{"formula": "monoclinic Y₂CoGeO₆", "sg": "P2₁/c, #14", "case": "T = 300 K", "xc": "r²SCAN+U", "median free path (heat carriers) [nm]": 42, "median speed (heat carriers) [km/s]": 3.5, "median lifetime (heat carriers) [ps]": 10}
{"formula": "La2GaAlO6", "sg": "C2/m", "xc": "DFT-r2SCAN", "strongest infrared line [cm-1]": 298, "strongest infrared line's intensity [km/mol]": 1370, "total infrared intensity [km/mol]": 9108, "highest polar longitudinal frequency [cm-1]": 705}
{"formula": "monoclinic LaCuMnSe₃", "sg": "P2₁/m, #11", "case": "T = 300 K", "xc": "DFT-r2SCAN", "median free path (heat carriers) [nm]": 17, "median speed (heat carriers) [km/s]": 2.0, "median lifetime (heat carriers) [ps]": 8.0}
{"formula": "cubic La₆Sb₄O₁₂Te₃", "sg": "Fd-3m, #227", "case": "T = 300 K", "xc": "DFT-r2SCAN", "frequency below which heat is carried (50%) [cm-1]": 32, "frequency below which heat is carried (90%) [cm-1]": 76}
{"formula": "orthorhombic SrZnF₄", "sg": "Cmc2₁, #36", "measured": "SrZnF4 (I41/a): refractive index 1.455 (at 589 nm, in the basal plane), refractive index 1.446 (at 589 nm, along c)", "xc": "DFT-r2SCAN", "refractive indices for light polarised (along a)": 1.525, "refractive indices for light polarised (along b)": 1.498, "refractive indices for light polarised (along c)": 1.512}
{"formula": "orthorhombic Ba₂MnZrSe₅", "sg": "Cmc2₁, #36", "xc": "r²SCAN+rVV10", "rms displacement at 298 K (Ba, a) [Å]": 0.095, "rms displacement at 298 K (Ba, b) [Å]": 0.116, "rms displacement at 298 K (Ba, c) [Å]": 0.123, "rms displacement at 298 K (Mn, a) [Å]": 0.116, "rms displacement at 298 K (Mn, b) [Å]": 0.132, "rms displacement at 298 K (Mn, c) [Å]": 0.123}
{"formula": "tetragonal ordered GaSb₀.₅P₀.₅", "sg": "P-4m2, #115", "case": "T = 600 K", "xc": "r²SCAN+rVV10", "frequency below which heat is carried (50%) [cm-1]": 51, "frequency below which heat is carried (90%) [cm-1]": 90}
{"formula": "monoclinic Na₂Si₂O₅", "sg": "P2₁/c, #14", "xc": "DFT-r2SCAN", "electron Frohlich coupling": 2.44, "electron polaron binding [meV]": 173, "electron polaron mass [m_e]": 0.81, "mean longitudinal polar phonon [meV]": 69}
{"formula": "monoclinic KNa₃WO₅", "sg": "C2/m, #12", "xc": "DFT-r2SCAN", "vibrational free energy (50 K) [meV/atom]": 58, "vibrational free energy (100 K) [meV/atom]": 56, "vibrational free energy (200 K) [meV/atom]": 44, "vibrational free energy (298 K) [meV/atom]": 24, "vibrational free energy (600 K) [meV/atom]": -76, "vibrational free energy (1000 K) [meV/atom]": -263}
{"formula": "Ag₂MgInF₇ weberite", "xc": "DFT-r2SCAN", "energy above hull [meV/atom]": 9, "cohesive energy [eV/atom]": 3.95, "density [g/cm³]": 5.26}
{"formula": "orthorhombic LuSBr", "sg": "Pmmn, #59", "xc": "r²SCAN+rVV10 and r²SCAN", "electron Frohlich coupling": 2.10, "electron polaron binding [meV]": 63, "electron polaron mass [m_e]": 0.95, "hole Frohlich coupling": 2.10, "hole polaron binding [meV]": 63, "hole polaron mass [m_e]": 0.98}
{"formula": "GdPt2Si2", "sg": "P4/nmm", "xc": "DFT-r2SCAN", "vibrational free energy (50 K) [meV/atom]": 33, "vibrational free energy (100 K) [meV/atom]": 29, "vibrational free energy (200 K) [meV/atom]": 8, "vibrational free energy (298 K) [meV/atom]": -23, "vibrational free energy (600 K) [meV/atom]": -159, "vibrational free energy (1000 K) [meV/atom]": -399}